Simulation summary

| Crystal | Space group | lab value | Method | Remark | Result |
|---|---|---|---|---|---|
| orthorhombic Na2AsH | Cmcm | - | r²SCAN | - | V/N 21.7 Å³ per atom |
| ScTeI | P21/m | - | r2SCAN+D4 | - | V/N 33.9 Å³ per atom |
| tetragonal Ti2Cu2Ga | P4/mbm | - | r²SCAN | - | V/N 14.5 Å³ per atom |
| monoclinic NaAgF4 | C2/m | - | r²SCAN | - | E_form -1.87 eV per atom |
| Cu2Ge4SiSe7 | Imm2 | - | r²SCAN | - | V/N 23.1 Å³ per atom |
| orthorhombic FeSiSe | Pmn21 | - | r²SCAN | - | theoretical energy gap 0.50 eV |
| trigonal SiI2 (silicon diiodide) | P-3m1 | - | r2SCAN+D4 | - | E_form -0.03 eV per atom |
| rhombohedral KNaNb2O6 (sodium potassium niobate) | R3 | Na0.5K0.5NbO3 (alloy, Amm2): refractive index = 2.247 (film, at 670 nm, in the basal plane, 298 K, waveguide refractometry) | r2SCAN, of the electrons alone, at long wavelengths | - | Δn 0.079; refractive index 2.217 |
| orthorhombic Li2Si2O5 (LS2) | Ccc2 | - | a switching path (energies and Berry phases in r2SCAN) | - | theoretical polarization switching field 183.0 MV/cm |
| tetragonal KIn2Sn2 | I4/mmm | - | r²SCAN | - | hyperbolic window width ΔE 0.22 eV; chroma C* 2; L* value 83; a* (CIE 1976 L*a*b*) -2; b* color value (+ yellow, − blue) 0.00; minimum plasma energy over polarizations 1.88 eV |
| monoclinic Rb2Ti6O13 (rubidium hexatitanate) | C2/m | - | r²SCAN | - | E_form -3.16 eV per atom |
| tetragonal NdRuSi3 | I4mm | - | r²SCAN | - | V/N 17.6 Å³ per atom |
| cubic Cu4TiS4 | P-43m | - | r²SCAN | - | E_form -0.72 eV per atom |
| rhombohedral La2SiCl2 | R-3m | - | r2SCAN+D4 | without LO-TO splitting | highest Γ-point phonon frequency 295 1/cm |
| tetragonal KLiSe | P4/nmm | - | r2SCAN+rVV10 | - | E_form -1.42 eV per atom |
| cubic CsKO | F-43m | - | r2SCAN+rVV10 | - | magnetic moment per atom 0.00 Bohr magnetons per atom |